Computed values

ruthenium metal in P63/mmc, #194, periodically ordered alloy containing 1 Pb_Ru per 16 Ru lattice sites, electrically neutral P-6m2 cell of Ru15Pb, tensile test along [0001], fully relaxed apart from the imposed strain by DFT-r2SCAN (remark: run without spin, though a magnetic state lies lower at the highest stress) => interatomic distance for the most elongated Ru–Ru neighbor pair under 0% tensile strain 2.653 Å, interatomic distance for the most elongated Ru–Ru neighbor pair under 1% tensile strain 2.668 Å, interatomic distance for the most elongated Ru–Ru neighbor pair under 2.5% tensile strain 2.690 Å, interatomic distance for the most elongated Ru–Ru neighbor pair under 5% tensile strain 2.730 Å, interatomic distance for the most elongated Ru–Ru neighbor pair under 7.5% tensile strain 2.783 Å, interatomic distance for the most elongated Ru–Ru neighbor pair under 8.8% tensile strain 2.837 Å